Calculated properties

Compound  Case  Theory  Br displacement from the ideal lattice site [Å]
monoclinic gallium oxide  bromine dopant on an oxygen site, threefold (two octahedral Ga neighbors) O site, charge +1  r2SCAN  0.42